Formula  Symmetry  System  measured  Functional  Remark  Result
L21 TiCo<sub>2</sub>Al  -  +1.2% biaxial strain in the (001) plane  -  PBEsol  -  min. optical phonon freq. at Γ (imag. as negative) 215.8 cm-1
Na2MgPbSe4  I-4  at 1 GPa  -  DD-r2SCANH  -  calculated minimum direct energy gap 2.526 eV
HfVGa  P4/nmm  -  -  PET-OMat-S (machine-learned potential)  -  mean atomic volume 17 A^3/atom
AlPSe<sub>4</sub>  I-4  on the lattice of AlPS4  -  HSE06  -  calculated electronic band gap 1.7 eV
AlN (aluminum nitride)  -  +1.5% shear strain between [1-100] and [11-20]  unstrained AlN (wurtzite, P63mc): band gap 6.02 eV (298 K)  HSE06  -  calculated minimum direct energy gap 5.619 eV
LaTiPt<sub>2</sub>Ga  I-4m2  -  -  vdW-DF-cx  -  mean density of states in a window of roughly ±0.2 eV centred on E<sub>F</sub> 0.883 states/eV per atom
Fr2Mn2BrCl5  Amm2  +0.8% uniaxial strain along [100]  -  PBEsol  not the ground state  mean atomic volume 29 A^3/atom
NaTiFeBiO<sub>6</sub>  R3  -  -  HSE06  doubtful: the cell and its end members may not have kept one structure  mixing energy relative to NaFe<sub>2</sub>BiO<sub>6</sub> and NaTi<sub>2</sub>BiO<sub>6</sub> in the R3 structure 58.05 meV/atom
YScAl<sub>2</sub>N<sub>4</sub>  C2/m  +1.5% biaxial strain in the (001) plane  -  HSE06  -  calculated minimum direct energy gap 2.769 eV
Ba<sub>2</sub>Cu<sub>3</sub>AgO<sub>4</sub>  C2/m  -  -  r²SCAN  -  mean atomic volume 17 A^3/atom
K<sub>2</sub>MgBr<sub>2</sub>I<sub>2</sub>  I4/mmm  -  -  SevenNet-0 (machine-learned potential)  -  mean atomic volume 37 A^3/atom
SrAg2S2  I41/amd  +2% uniaxial strain along [110]  -  PBEsol  -  mean atomic volume 23 A^3/atom
La<sub>2</sub>AuZnSi<sub>2</sub>  P-6m2  -  -  PBEsol  without LO-TO splitting  ω<sub>max</sub>(Γ) 308 cm-1
In<sub>3</sub>BP<sub>2</sub>As<sub>2</sub>  Amm2  -  -  PBEsol  -  mean atomic volume 23 A^3/atom
Hf<sub>4</sub>SnPbAs<sub>6</sub>  I-42m  +1.6% biaxial strain in the (100) plane, other dimensions held  -  PBEsol  -  mean biaxial stress (tension positive) 4.169 GPa
TiNbPt6  P4/mmm  on the lattice of TiNbRu6  -  r2SCAN+SOC  -  mean density of states in a window of roughly ±0.2 eV centred on E<sub>F</sub> 0.930 states/eV per atom